First-principles data

When CaCN<sub>2</sub> (calcium cyanamide) (P2<sub>1</sub>/c, monoclinic) is calculated with r2SCAN shifted to the HSE06 gap, the refractive index at 589 nm (nearly perpendicular to the ab plane) is 1.65, the refractive index at 589 nm (along b) is 1.99 and the refractive index at 589 nm (at 8° from a) is 1.99.
When Ba2US6 (barium uranium sulfide) (#137) is calculated with r2SCAN+rVV10 shifted to the HSE06 gap, the refractive index at 589 nm (across c) is 2.76 and the refractive index at 589 nm (along c) is 2.41.
We ran r2SCAN+rVV10 shifted to the HSE06 gap on PbLu<sub>2</sub>Te<sub>4</sub> (P2/m, monoclinic) and found that its refractive index at 589 nm (at 34° from c) is 3.49, its refractive index at 589 nm (along b) is 3.58 and its refractive index at 589 nm (at 16° from a) is 3.66.
When fibrous red phosphorus is calculated with r2SCAN+rVV10 shifted to the HSE06 gap, the refractive index at 589 nm (at 41° from a) is 3.02, the refractive index at 589 nm (at 45° from c) is 3.21 and the refractive index at 589 nm (at 34° from b) is 3.51.
We ran r2SCAN+U+rVV10 shifted to the HSE06 gap on KCoBr2F (P21/m) and found that its refractive index at 589 nm (at 23° from a) is 1.77, its refractive index at 589 nm (at 54° from c) is 1.82 and its refractive index at 589 nm (along b) is 1.87.
We ran r2SCAN+rVV10 shifted to the HSE06 gap on RhI<sub>2</sub>Br (C2/m, monoclinic) and found that its refractive index at 589 nm (at 38° from c) is 2.89, its refractive index at 589 nm (along b) is 3.28 and its refractive index at 589 nm (at 20° from a) is 3.40.
When Sr<sub>2</sub>AgF<sub>6</sub> (Cmce, orthorhombic) is calculated with r2SCAN shifted to the HSE06 gap, the refractive index at 589 nm (along a) is 1.59, the refractive index at 589 nm (along b) is 1.54 and the refractive index at 589 nm (along c) is 1.54.
When CsPbBr<sub>2</sub>Cl (Cmcm, orthorhombic) is calculated with r2SCAN+rVV10 shifted to the HSE06 gap, the refractive index at 589 nm (along a) is 2.07, the refractive index at 589 nm (along b) is 2.01 and the refractive index at 589 nm (along c) is 2.00.
We ran r2SCAN+rVV10 shifted to the HSE06 gap on Rb<sub>3</sub>PrAc<sub>2</sub>Se<sub>6</sub> (C2/m, monoclinic) and found that its refractive index at 589 nm (at 33° from c) is 2.23, its refractive index at 589 nm (along b) is 2.37 and its refractive index at 589 nm (at 50° from a) is 2.37.
When PdCrTiO<sub>6</sub> (P4<sub>2</sub>nm, tetragonal) is calculated with r2SCAN shifted to the HSE06 gap, the refractive index at 589 nm (across c) is 3.25 and the refractive index at 589 nm (along c) is 3.67.
When ThMgIr<sub>2</sub>H<sub>6</sub> (R-3m, rhombohedral) is calculated with r2SCAN shifted to the HSE06 gap + SOC, the refractive index at 589 nm (across c) is 4.79 and the refractive index at 589 nm (along c) is 4.25.
We ran r2SCAN+rVV10 shifted to the HSE06 gap on C<sub>13</sub>H<sub>14</sub>BrNO<sub>4</sub> (C2, monoclinic) and found that its refractive index at 589 nm (at 18° from a) is 1.64, its refractive index at 589 nm (along b) is 1.77 and its refractive index at 589 nm (at 17° from c) is 1.80.